crystal	space group	system	functional	remark	result
Pt(MeCp)Me3 adsorbed on fluorinated α-Al2O3(0001), with 15.3 bridging F per nm²	-	coverage 0.73 per nm², intact	rev-vdW-DF2//r2SCAN+rVV10	not checked against measurements	adsorption energy (negative if bound) -0.40 eV
gaseous HfBr⁻	-	triplet, anion of: hafnium monobromide	PBE0-D3(BJ)//ωB97X-D3(BJ)	the singlet is spin-contaminated, so the true gap is probably about twice this	electronic energy of the singlet relative to the triplet 0.21 eV
β-Si3N4(0001) surface terminated with 6.0 OH nm⁻² and 6.0 NH nm⁻²	-	reaction O-H* + MoF6 → O-MoF5* + HF, 1.50 nm² surface unit cell	r2SCAN+rVV10	the slab has a lower form	length of the new Mo-O bond in the product 1.83 Å
SiOCH model surface of methylated a-SiO2 (2.8 Si-CH3/nm², 1.4 OH/nm²)	-	reaction O-H* + SiH3Cl → O-SiH2Cl* + H2, 1.45 nm² supercell, gas pressure 10 Pa	transition-state theory on ωB97M-V//r2SCAN+rVV10	r2SCAN+rVV10 missed its lab check on sticking probabilities; one patch of a glass that a learned potential made; the slab may have a lower form; with estimated vibrations	log10 of the net rate per site in s⁻¹, ignoring competing reactions (150 °C) -13.2; log10 of the net rate per site in s⁻¹, ignoring competing reactions (250 °C) -10.6; log10 of the net rate per site in s⁻¹, ignoring competing reactions (350 °C) -8.8; log10 of the net rate per site in s⁻¹, ignoring competing reactions (450 °C) -7.5
gas-phase reaction Hf(MeCp)2Me(OMe) + HF → Hf(MeCp)2MeF + MeOH	-	-	ωB97M-V//PBE0-D3(BJ)	not checked against measurements	reaction enthalpy at 298 K -50.8 kJ/mol; Gibbs energy of reaction at 298 K and 1 bar -59 kJ/mol; Gibbs energy of reaction at 500 K and 1 bar -65 kJ/mol; Gibbs energy of reaction at 700 K and 1 bar -70 kJ/mol
diamond cubic Si	Fd-3m	Fe on Si's site, charge +1, spin 3/2, about Cs symmetry, nucleus: Fe with 4 Si at 2.36 to 2.43 Å, part of the defect and with the most spin	PBEsol on HSE06 geometries	transition-metal guests' couplings missed their lab check; not fully relaxed; another electronic state than HSE06's; may be spin-contaminated; not a gapped ground state in this method; sensitive to the k-mesh; the orbital term is left out, and may be large	isotropic ⁵⁷Fe hyperfine coupling a -3.58 MHz; axial ⁵⁷Fe hyperfine coupling b (A∥ = a + 2b) 1.73 MHz
electron-induced dipolar dissociation of gaseous TeCl4 into Cl⁻ and TeCl3⁺	-	-	B2GP-PLYP-D3(BJ)//ωB97X-D3(BJ)	not checked against measurements	thermochemical threshold energy at 0 K 6.71 eV
the aqueous cleavage of the Si-O bond of Si(OH)2F-OSi(OH)3 (a cluster model of SiO2) by H2F3⁻	-	3 further explicit waters, etchant at 1 mol/L, associative path	ωB97M-V/SMD//B3LYP-D4	this method missed its lab check	Gibbs energy barrier at 25 °C (largest rise from the reactants or any minimum reached first) 21.6 kJ/mol; log10 of the Eyring rate per bond in s⁻¹ (25 °C, 1 mol/L of etchant) 9.0; log10 of the second-order Eyring rate constant per bond in L mol⁻¹ s⁻¹ (25 °C, dilute limit) 9.3
W(110) (clean surface)	-	reaction Zr(NMe2)4 → Zr(NMe2)3* + NMe2* (Zr(NMe2)4 = tetrakis(dimethylamido)zirconium) at a full inhibitor layer of butanethiol (bound by BuSH → C4H9* + S* + ½ H2; 2.7 per nm²), 1.48 nm² surface unit cell	rev-vdW-DF2//r2SCAN+rVV10	not checked against measurements; the inhibitors move aside, over an unknown barrier	reaction energy (from the separated reactants to the adsorbed products) -0.33 eV
InGaZnO4 with an amorphous structure	-	O atom (bonded to 1 In, 1 Ga and 1 Zn; 3.94 Å from the defect) at an O vacancy holding two H (charge 0; as one H on metal and a hydroxyl; the missing O was bonded to 3 In; nearest metals In at 2.0 Å, In at 2.1 Å, In at 2.3 Å, Zn at 3.0 Å and Zn at 3.2 Å)	LAK on r2SCAN geometries	such values missed their lab check; a learned potential made the glass; it may ionize in a larger cell; includes a lasting rearrangement of the glass	quadrupole coupling C_Q of ¹⁷O 3.59 MHz
Ir(PF3)2* fragmentation step giving Ir(PF3)* + PF3* on an Ir(111) slab	-	-	rev-vdW-DF2	this method missed its lab check; the saddle has no imaginary mode on a rigid slab	activation barrier from the adsorbed reactant 0.47 eV
a free-standing (001) film of 6 cation layers cut from β (C2/m) Ga2O3	-	indexed on a 12.2 × 3.0 × 5.8 Å cell, 2×1 cell, with 1 × (3 O replaced by 2 N) on each face per 37 Å² cell	one-shot HSE06 on r2SCAN+rVV10 orbitals and geometries	not checked against measurements; the k-mesh can miss a band edge	ionisation energy (mean of both faces) 7.83 eV; electron affinity (mean of both faces) 4.88 eV; calculated band gap (counting any surface states) 2.95 eV
freestanding (010)-oriented HfO2 thin film 6 cation layers thick, cut from the ferroelectric orthorhombic Pca2_1 phase	-	c as the polar axis, biaxial strain of -3%, no adsorbates	r2SCAN+rVV10	not checked against measurements	effective coordination number in cation layer 1 (counted from the surface, mean of both faces) 5.0; effective coordination number in cation layer 2 (counted from the surface, mean of both faces) 6.0; effective coordination number in cation layer 3 (counted from the surface, mean of both faces) 6.9
step in which adsorbed TaI5 and adsorbed AlI2 react to give adsorbed TaI4 and adsorbed AlI3 on Al-terminated Al3Ta(110)	-	-	harmonic transition-state theory on RPBE//rev-vdW-DF2	-	log10 of the forward rate constant in s⁻¹ (200 °C, per site at unit coverages) 9.7; log10 of the forward rate constant in s⁻¹ (300 °C, per site at unit coverages) 10.2; log10 of the forward rate constant in s⁻¹ (400 °C, per site at unit coverages) 10.5; log10 of the backward rate constant in s⁻¹ (300 °C, per site at unit coverages) -2.8
gas-phase dissociation Ti(SMe)4 → Ti(SMe)3 + SMe	-	-	ωB97M-V//ωB97X-D3(BJ)	not checked against measurements	bond dissociation energy at 0 K 2.75 eV
Al0.75Sc0.25N (wurtzite), O content 6.25% of anion sites, compensating cation vacancies 2.08% of cation sites	-	(0001) epitaxial film, -3% biaxial strain, alloy modeled by one Al35Sc12N45O3 SQS	DFT (PBEsol)	not checked against measurements	static permittivity perpendicular to c (at fixed strain) 9.12; static permittivity along c (at fixed strain) 11.23